Computed values

With r2SCAN with HSE06 band edges, we obtain for the crystalline Ta3Mo–amorphous ZrO2 interface, with 2 interfacial O atoms per nm² (remark: a learned potential made the glass; doubtful) a p-type Schottky barrier height of 4.129 eV.

Calculations on amorphous Al0.6Be0.4O1.3 deposited on 4H-SiC with r2SCAN with hybrid band edges (remark: a learned potential made the glass) yield a ΔE_v (4H-SiC relative to Al0.6Be0.4O1.3) of 3.153 eV.

With r2SCAN with hybrid band edges, we obtain for amorphous La0.6Al0.4O0.91N0.39 deposited on 4H-SiC (remark: a learned potential made the glass) a ΔE_v (4H-SiC relative to La0.6Al0.4O0.91N0.39) of 0.475 eV.

With r2SCAN with HSE06 band edges, we obtain for the crystalline Mo3WN4–amorphous Al2O3 interface, with 7 interfacial O atoms per nm² (remark: a learned potential made the glass; doubtful) a p-type Schottky barrier height of 3.424 eV.

With r2SCAN with HSE06 band edges, we obtain for the crystalline Mo3TiN4–amorphous Al2O3 interface, with 7 interfacial O atoms per nm² (remark: a learned potential made the glass; doubtful) a p-type Schottky barrier height of 2.127 eV.

With r2SCAN with HSE06 band edges, we obtain for the Y3Sb–amorphous HfO2 interface (remark: a learned potential made the glass; doubtful) a p-type Schottky barrier height of 4.595 eV.

With r2SCAN with HSE06 band edges, we obtain for crystalline HfMoN2 on amorphous Al2O3 (remark: a learned potential made the glass; doubtful) a p-type Schottky barrier height of 5.115 eV.

Calculations on amorphous SiO1.71N0.19 deposited on 4H-SiC with r2SCAN with hybrid band edges (remark: a learned potential made the glass) yield a ΔE_v (4H-SiC relative to SiO1.71N0.19) of 2.27 eV.

With r2SCAN with HSE06 band edges, we obtain for the crystalline TiZrN2–amorphous Al2O3 interface, with 2 interfacial O atoms per nm² (remark: a learned potential made the glass; doubtful) a p-type Schottky barrier height of 4.194 eV.

With r2SCAN with HSE06 band edges, we obtain for the crystalline Ag3Cu–amorphous ZrO2 interface, with 4.5 interfacial O atoms per nm² (remark: a learned potential made the glass; doubtful) a p-type Schottky barrier height of 2.04 eV.

With r2SCAN with hybrid band edges, we obtain for amorphous Zr0.8Ca0.2O1.8 deposited on 4H-SiC (remark: a learned potential made the glass) a ΔE_v (4H-SiC relative to Zr0.8Ca0.2O1.8) of 2.155 eV.

With r2SCAN with hybrid band edges, we obtain for amorphous Ca0.8Si0.2O1.03N0.11 deposited on 4H-SiC (remark: a learned potential made the glass) a ΔE_v (4H-SiC relative to Ca0.8Si0.2O1.03N0.11) of 0.895 eV.

With r2SCAN with HSE06 band edges, we obtain for the crystalline Ta3AlC4–amorphous HfO2 interface, with 7 interfacial O atoms per nm² (remark: a learned potential made the glass; doubtful) a p-type Schottky barrier height of 4.069 eV.

With r2SCAN with HSE06 band edges, we obtain for the crystalline Hf3Mo–amorphous Al2O3 interface, with 7 interfacial O atoms per nm² (remark: a learned potential made the glass; doubtful) a p-type Schottky barrier height of 4.904 eV.

With r2SCAN with HSE06 band edges, we obtain for crystalline Mo3Ir on amorphous HfO2 with 2 O/nm² between them (remark: a learned potential made the glass; doubtful) a p-type Schottky barrier height of 3.577 eV.

Calculations on amorphous Hf0.8Al0.2O1.38N0.35 deposited on 4H-SiC with r2SCAN with hybrid band edges (remark: a learned potential made the glass) yield a ΔE_v (4H-SiC relative to Hf0.8Al0.2O1.38N0.35) of 1.08 eV.

With r2SCAN with HSE06 band edges, we obtain for the crystalline Hf3VN4–amorphous HfO2 interface, with 7 interfacial O atoms per nm² (remark: a learned potential made the glass; doubtful) a p-type Schottky barrier height of 3.332 eV.

Calculations on the largely disordered Zr3Ni–amorphous HfO2 interface, with 2 interfacial O atoms per nm² with r2SCAN with HSE06 band edges (remark: a learned potential made the glass; doubtful) yield a p-type Schottky barrier height of 4.501 eV.

With r2SCAN with HSE06 band edges, we obtain for the crystalline Ta3ZrN4–amorphous ZrO2 interface, with 7 interfacial O atoms per nm² (remark: a learned potential made the glass; doubtful) a p-type Schottky barrier height of 3.493 eV.

Calculations on amorphous Ta1O1.52N0.65 on 4H-SiC with r2SCAN with hybrid band edges (remark: a learned potential made the glass) yield a ΔE_v (4H-SiC relative to Ta1O1.52N0.65) of 0.957 eV.

Calculations on TlSi on amorphous Al2O3 with r2SCAN with HSE06 band edges (remark: a learned potential made the glass; doubtful) yield a p-type Schottky barrier height of 4.274 eV.

With r2SCAN with hybrid band edges, we obtain for amorphous Ti0.9Si0.1O2 deposited on 4H-SiC (remark: a learned potential made the glass) a ΔE_v (4H-SiC relative to Ti0.9Si0.1O2) of 2.062 eV.

With r2SCAN with HSE06 band edges, we obtain for the crystalline Pt3W–amorphous HfO2 interface, with 4.5 interfacial O atoms per nm² (remark: a learned potential made the glass; doubtful) a p-type Schottky barrier height of 2.594 eV.

Calculations on the CaPt–amorphous HfO2 interface with r2SCAN with HSE06 band edges (remark: a learned potential made the glass; doubtful) yield a p-type Schottky barrier height of 4.601 eV.